compound	symmetry	case	theory	remark	result
Pb4SeTe3	R-3m, no. 166	-1.5% [11-20] uniaxial strain	DFT-PBE	-	strain energy 1.158 meV per atom; longitudinal stress in uniaxial tension (+) or compression (−) -0.714 GPa
GaIn3Se4	P3m1, no. 156	-0.5% biaxial strain parallel to (0001)	rev-vdW-DF2	-	strain energy 0.369 meV per atom; average in-plane normal stress (+ tensile, − compressive) -0.384 GPa
Ge5Si3	P3m1	+3% biaxial strain in the (0001) plane	AM05	-	strain energy 21.45 meV per atom; average in-plane normal stress (+ tensile, − compressive) 4.904 GPa
Co3Ni	P2/m	+1% uniaxial strain along [001]	EAM (force field)	-	strain energy 0.825 meV per atom; longitudinal stress in uniaxial tension (+) or compression (−) 2.259 GPa
defect chalcopyrite ZnGa2S4	I-4	+1% uniaxial strain along [100]	PET-OMAD-S (machine-learned potential)	-	strain energy 0.311 meV per atom; longitudinal stress in uniaxial tension (+) or compression (−) 0.490 GPa
Ti7ZrSi8	Pmmm, no. 47	-1% [100] uniaxial strain	DFT-PBEsol	doubtful	strain energy 0.462 meV per atom
MoWN2	P3m1, no. 156	-1.5% biaxial strain parallel to (0001)	PET-OMat-S (machine-learned potential)	-	strain energy 11.24 meV per atom; average in-plane normal stress (+ tensile, − compressive) -12.02 GPa
Y3In5N8	Cmm2	-1.2% biaxial strain in the (001) plane	PET-OMAD-S (machine-learned potential)	-	strain energy 3.990 meV per atom; average in-plane normal stress (+ tensile, − compressive) -4.095 GPa
ZrO2	P42/nmc	+2% uniaxial strain along [110]	PET-OMat-S (machine-learned potential)	-	strain energy 5.397 meV per atom; longitudinal stress in uniaxial tension (+) or compression (−) 7.482 GPa
CaCl2	Fm-3m	+2.25% shear strain between [110] and [001]	revPBE	-	strain energy 0.172 meV per atom; shear component of the stress tensor 0.087 GPa
InScY6N8	C2/m, no. 12	-2.4% [001] uniaxial strain	DFT (LDA)	-	strain energy 7.438 meV per atom; longitudinal stress in uniaxial tension (+) or compression (−) -7.310 GPa
Ga5BAs6	P3m1, no. 156	+3% biaxial strain parallel to (10-10)	GFN1-xTB (tight binding)	-	strain energy 14.22 meV per atom; average in-plane normal stress (+ tensile, − compressive) 3.329 GPa
B2 AlSc	Pm-3m, no. 221	+3% biaxial strain parallel to (111)	PET-OMAD-S (machine-learned potential)	-	strain energy 19.77 meV per atom; average in-plane normal stress (+ tensile, − compressive) 5.295 GPa
Si5C3	P-43m, no. 215	-3% biaxial strain parallel to (001)	non-SCC DFTB (tight binding)	-	strain energy 13.51 meV per atom; average in-plane normal stress (+ tensile, − compressive) -4.522 GPa
MoW3S8	P-6m2, no. 187	-4.5% biaxial strain parallel to (0001)	DFT (LDA)	-	strain energy 75.43 meV per atom; average in-plane normal stress (+ tensile, − compressive) -17.15 GPa
Ga3InO6	Cm, no. 8	+1% biaxial strain parallel to (001)	GFN1-xTB (tight binding)	-	strain energy 1.720 meV per atom; average in-plane normal stress (+ tensile, − compressive) 2.287 GPa
InAlGaScO6	R3, no. 146	+1.5% [0001] uniaxial strain	DFT (LDA)	-	strain energy 1.710 meV per atom; longitudinal stress in uniaxial tension (+) or compression (−) 3.608 GPa
Zn8S7Se	Pm, no. 6	+1.5% [010] uniaxial strain	Stillinger-Weber (force field)	-	strain energy 0.968 meV per atom; longitudinal stress in uniaxial tension (+) or compression (−) 1.057 GPa
Zn3CaO4	R3m, no. 160	[11-20] axis strained by -3.6%, remaining dimensions unchanged	SevenNet-l3i5 (machine-learned potential)	-	strain energy 4.967 meV per atom; longitudinal stress in uniaxial tension (+) or compression (−) -0.588 GPa
zinc-blende InSb	F-43m	+3% biaxial strain in the (001) plane, other dimensions held	DFT (LDA)	-	strain energy 17.70 meV per atom; average in-plane normal stress (+ tensile, − compressive) 2.675 GPa
Ga3InSb4	P-43m, no. 215	-2.25% biaxial strain parallel to (111)	B3LYP	doubtful: it includes the strain energy of another functional's geometry	strain energy 18.79 meV per atom
Al2GaN3	P3m1, no. 156	shear strain of +4.5% between the [11-20] and [1-100] directions	DFT-PBEsol	-	strain energy 9.168 meV per atom; shear component of the stress tensor 6.053 GPa
Ag5As	R32, no. 155	-1.6% biaxial strain parallel to (0001)	PBE+D3	doubtful: it includes the strain energy of another functional's geometry	strain energy 6.583 meV per atom
cesium lithium chromate	F-43m, no. 216	+3% biaxial strain parallel to (111)	DFT-PBEsol	-	strain energy 6.818 meV per atom; average in-plane normal stress (+ tensile, − compressive) 1.825 GPa